First-principles data

r2SCAN with semicore states gives a Ga atom (bonded to 5 O at 1.84 to 2.10 Å) in amorphous phase of In-Ga-Zn-O with 2:1:2 cation stoichiometry (defect-free, quenched sample 6) (remark: such values missed their lab check; a learned potential made the glass) a ⁷¹Ga QCC (C_Q) of -23.7 MHz.

LAK on r2SCAN geometries gives Ge (Fd-3m) with Ti on 1.56% of the Ge sites (6.8×10²⁰ cm⁻³) (periodic array of neutral dopants, at the undoped r2SCAN lattice, no spin-orbit coupling, conduction band edge taken at L) (remark: not checked against measurements) a Γ-valley energy relative to the conduction band minimum in the undoped host of 0.032 eV, a change with doping in the energy of the zone-centre valley relative to the conduction band edge of -0.001 eV, a height of the valley at 0.81 of the Γ-to-X distance above the bottom of the conduction band in the pure host of 0.301 eV and a doping-induced change in the Δ-valley energy (k = 0.81 ΓX) relative to the conduction band edge of 0.170 eV.